{"compound": "oxidative addition reaction IrH(CO)₃ + SiH₂Cl₂ → IrH(SiH₂Cl)Cl(CO)₃ in the gas phase", "method": "transition-state theory with Eckart tunneling on ωB97M-V//ωB97X-D3(BJ)", "remark": "this method missed its lab check on rates; may be far slower at low pressure", "log10 of the per-collision reaction probability at 100 °C in the high-pressure limit": -13.5, "log10 of the per-collision reaction probability at 200 °C in the high-pressure limit": -12.0, "log10 of the per-collision reaction probability at 300 °C in the high-pressure limit": -11.0, "log10 of the per-collision reaction probability at 400 °C in the high-pressure limit": -10.3}
{"compound": "clean Ir(111) single-crystal surface", "system": "ordered monolayer of the phosphonic acid C11H26NO3P (R-PO(OH)2 → RPO3H* + ½ H2, R = 11-aminoundecyl), grafting density 4.49 molecules/nm², 2 per simulation cell", "method": "r2SCAN+rVV10 on rev-vdW-DF2 geometries", "remark": "not checked against measurements", "bare-substrate work function [eV]": 5.64}
{"compound": "gaseous GeH3(tBu)", "system": "name: (tert-butyl)germane", "method": "G0W0@ωB97X-D3(BJ)//ωB97X-D3(BJ)", "BE of occupied level 1 (levels counted from the highest, degeneracies grouped) [eV]": 10.0, "BE of occupied level 2 (levels counted from the highest, degeneracies grouped) [eV]": 11.8, "BE of occupied level 3 (levels counted from the highest, degeneracies grouped) [eV]": 12.1, "BE of occupied level 4 (levels counted from the highest, degeneracies grouped) [eV]": 13.3, "BE of occupied level 5 (levels counted from the highest, degeneracies grouped) [eV]": 13.9, "BE of occupied level 6 (levels counted from the highest, degeneracies grouped) [eV]": 15.2}
{"compound": "reaction Co(tmeda)Cl2* → Co(tmeda)Cl* + Cl* on Co/Si-terminated CoSi(100) precovered with 3.8 I per nm²", "system": "1.56 nm² cell, tmeda: tetramethylethylenediamine", "method": "RPBE//rev-vdW-DF2", "remark": "the search may have missed a lower arrangement of the layer", "intrinsic activation energy of the surface step, from the adsorbed reactant [eV]": 0.58}